clean InAs(110), surface As atom (bonded to 3 In, and to W of the adsorbate; 0.4 Å below the adsorbate-free surface's top heavy atom) beside the adsorbed product of the step WF6 → WF5* + F*, 0.64 nm⁻² coverage by r2SCAN ΔSCF on r2SCAN+rVV10 geometries (remark: its lab check passed, but had no case like this; the product may have lower forms) => initial-state contribution to the As 3d5/2 core-level shift relative to the substrate peak 0.10 eV
β-Si3N4(0001) with 6.0 OH and 6.0 NH per nm², C atom (in C12H33N4Zr; bonded to 3 H and C; C-C 1.51 Å) of reacted Zr(NEtMe)4 (turned into C12H33N4Zr (with H from the slab, on O)), coverage 0.67 per nm² by PBEsol ΔSCF on r2SCAN+rVV10 geometries (remark: its lab check passed, but had no case like this; the surface is metastable, as it has a lower form; other products may be lower) => binding energy Eb of the carbon 1s level with respect to the vacuum level of the surface without adsorbates (calibrated to one measured line) 290.62 eV